Simulation summary

Task: estimate the hybrid DFT (HSE06) result for O vacancy with added H near the amorphous HfO2/amorphous SiO2 interface (z = 0.8 Å into amorphous SiO2, with z = 0 at interface 1) (remark: one site in one model; shallow levels aren't counted; the passivant doesn't stay bonded at the defect; includes a wider rearrangement of the stack).
Answer: q(E_F = E_VBM), a-HfO2 3 e and stable defect charge for the Fermi level at the bottom of the conduction band of amorphous HfO2 -1 e

Task: estimate the HISS result for oxygen interstitial near the heterointerface of an amorphous HfO2 film on amorphous Al2O3 (d = 5.1 Å from interface 2 into a-Al2O3, bonding: 2 O (q = +2), 3 Al (q = -2)) (remark: one site in one model; shallow levels aren't counted; includes a wider rearrangement of the stack; the defect moves or rebonds away from this site; its depth differs with its charge).
Answer: q(E_F = E_VBM), a-HfO2 2 e and stable defect charge for the Fermi level at the bottom of the conduction band of amorphous HfO2 -2 e